Simulation summary

- K2O6RuTa [Fm-3m, cubic]: DFT (r2SCAN) (remark: not the ground state; doubtful: the cells may be in different spin or electronic states, so their differences needn't come from the stated change) magnetic moment 0.29 μB/atom